Task: estimate the revPBE result for Nb₃Co₃Ge₂Si (space group P6̄2m) (remark: doubtful: it includes the strain energy of another functional's geometry).
Answer: E_f -0.43 eV/atom

Task: estimate the PBE result for TiCoSi (space group P31m).
Answer: lattice parameter a 6.024 Å and unit cell dimension c 3.714 Å